r2SCAN meta-GGA predicts that intermetallic Ba₃Au₈ (Immm) has a formation energy of -0.67 eV/atom.
r2SCAN meta-GGA predicts that intermetallic MgHfPdIn (F4̄3m) has a formation energy of -0.40 eV/atom.
r2SCAN meta-GGA predicts that copper scandium sulfide (CuSc₅S₈) (F4̄3m) has a formation energy of -1.96 eV/atom.
r²SCAN+U gives Fe₇Nb(PO₄)₁₂ (P1) a formation energy of -1.99 eV/atom.
r²SCAN+rVV10 gives Ac₂HgO₂S₂ (P3̄m1) a formation energy of -2.43 eV/atom.
r²SCAN+rVV10 predicts that potassium thallium cerium selenide (K₂TlCeSe₄) (P2/m) has a formation energy of -1.36 eV/atom.
r²SCAN+U predicts that strontium actinium cobalt oxide (Sr₂AcCoO₅) (I4/mcm) has a formation energy of -2.74 eV/atom.
r²SCAN+U gives rubidium plutonium fluoride (Rb₄PuF₁₀) (C2/m) a formation energy of -3.02 eV/atom.
r²SCAN+U gives radium iron americium oxide (Ra₃Fe₂AmO₉) (P3̄m1) a formation energy of -2.46 eV/atom.
r²SCAN+U+rVV10 gives C₃H₃MnNaO₆ (P2₁3) a formation energy of -1.29 eV/atom.
r2SCAN meta-GGA gives Y3IrPd2Sn3 (P-62m) a formation energy of -0.98 eV/atom.
r2SCAN meta-GGA gives Rh13Pt3 (Amm2) a formation energy of -0.01 eV/atom.
r2SCAN meta-GGA predicts that SrMgPtGe2 (I-4m2) has a formation energy of -0.70 eV/atom.
r2SCAN meta-GGA predicts that intermetallic Sc₂MnRh₃ (Cmmm) has a formation energy of -0.89 eV/atom.
r²SCAN+rVV10 predicts that C4H7KO6 (Cc) has a formation energy of -0.99 eV/atom.
r2SCAN meta-GGA gives ScCo2SiB (I4mm) a formation energy of -0.62 eV/atom.
r²SCAN+rVV10 predicts that C₁₇H₁₃N (C2/c) has a formation energy of 0.02 eV/atom.
r²SCAN+rVV10 gives lanthanum zinc oxide (La₃ZnO) (Pm3̄m) a formation energy of -1.36 eV/atom.
r2SCAN meta-GGA predicts that LaY4Pd5 (P4/mmm) has a formation energy of -0.86 eV/atom.
r²SCAN+rVV10 gives K₄IBr₃ (Pm3̄m) a formation energy of -1.89 eV/atom.
r²SCAN+U predicts that magnesium manganese niobium oxide (Mg₂MnNbO₆) (P1) has a formation energy of -2.78 eV/atom.
r²SCAN+U gives MgMnO2 (Pmmn) a formation energy of -2.49 eV/atom.
r2SCAN meta-GGA gives rubidium potassium tin fluoride (Rb₂KSnF₈) (P2/m) a formation energy of -2.70 eV/atom.
r²SCAN+rVV10 gives radium actinium silver telluride (RaAcAgTe₃) (Cmcm) a formation energy of -1.54 eV/atom.